First-principles data

With r²SCAN+U, we obtain for calcium ferrate(IV) (space group #167) a dNN(Fe–O) of 1.92 Å and a dNN(Ca–O) of 2.35 Å.
Calculations on Ti8MnGa2 (space group Immm) with r2SCAN yield a dNN(Ti–Mn) of 2.34 Å, a dNN(Ti–Ga) of 2.78 Å and a Ti–Ti nearest-neighbor distance of 2.79 Å.
With r²SCAN+rVV10, we obtain for PtSSe (space group #11) a dNN(Pt–S) of 2.39 Å and a dNN(Pt–Se) of 2.49 Å.
Calculations on Ag3Cu2O6Pu (space group #12) with r2SCAN yield a dNN(Cu–O) of 1.97 Å, a dNN(Ag–O) of 2.05 Å and a dNN(Pu–O) of 2.08 Å.
With r²SCAN+rVV10, we obtain for MgPuI4 (space group P2/m) a dNN(Mg–I) of 2.93 Å and a dNN(Pu–I) of 3.19 Å.
Calculations on C17H22O5S (space group #1) with r²SCAN+rVV10 yield a dNN(C–H) of 1.08 Å, a dNN(C–O) of 1.21 Å, a C–C nearest-neighbor distance of 1.39 Å and a dNN(C–S) of 1.83 Å.
Calculations on K2Li14O14Zr3 (space group #71) with r2SCAN yield a dNN(Li–O) of 1.88 Å, a dNN(Zr–O) of 2.04 Å and a dNN(K–O) of 2.97 Å.
Calculations on F11MnNaZr2 (space group #12) with r²SCAN+U yield a dNN(Zr–F) of 1.96 Å, a dNN(Mn–F) of 2.11 Å and a dNN(Na–F) of 2.21 Å.
With r²SCAN+rVV10, we obtain for C16H38Cl2CuN6O8 (space group #2) a dNN(N–H) of 1.02 Å, a dNN(H–C) of 1.09 Å, a dNN(N–C) of 1.43 Å, a dNN(O–Cl) of 1.44 Å and a dNN(N–Cu) of 2.00 Å.
With r²SCAN+rVV10, we obtain for Br3Cs2K5O2 (space group #139) a dNN(K–O) of 2.59 Å, a dNN(Cs–O) of 2.72 Å and a dNN(K–Br) of 3.44 Å.
With r2SCAN, we obtain for Co4RhZr (space group #216) a Co–Co nearest-neighbor distance of 2.39 Å, a dNN(Co–Rh) of 2.81 Å and a dNN(Zr–Co) of 2.81 Å.
Calculations on Sc2ZrNi2 (space group P4/mbm) with r2SCAN yield a Ni–Ni nearest-neighbor distance of 2.34 Å, a dNN(Zr–Ni) of 2.55 Å and a dNN(Sc–Ni) of 2.83 Å.